{"compound": "FeSi-type RuSi", "space_group": "P2_13, cubic", "system": "Ag in an interstitial position (Ag_i)", "method": "DD-RSH-CAM", "remark": "the guest may have taken a host atom's site", "d_min(Ag–Si), q = +1 [Å]": 2.28}